1. Ca3In2Si3O12 garnet, point defect V_Si: r2SCAN with HSE06 band edges (remark: further charges may be stable) zero-phonon line energy E_ZPL for capture of a hole by the defect with charge -1 3.01 eV, relaxation energy E_rel (hole capture, initial charge -1) 1.77 eV, mean phonon energy E_ph for capture of a hole by the -1 charge state 36 meV, lower bound on the Huang–Rhys factor S for hole capture in charge state -1 49.2, classical barrier for nonradiative hole capture in charge state -1 0.22 eV, PL band maximum ħω_max for radiative capture of a VBM hole in charge state -1 1.24 eV